We ran r²SCAN on ordered Mg$_{0.5}$Hg$_{0.5}$Se [I-42d] and found that its lowest optical-branch frequency at the BZ center (negative for an imaginary mode) is 27.99 cm⁻¹, its lattice thermal conductivity at 300 K, averaged over x, y and z is 0.934 W m⁻¹ K⁻¹, its phonon thermal conductivity perpendicular to the c-axis at 300 K is 0.927 W m⁻¹ K⁻¹ and its lattice thermal conductivity (κ$_{xx}$ + κ$_{yy}$ + κ$_{zz}$)/3 at 300 K with one isotope per element is 0.943 W m⁻¹ K⁻¹.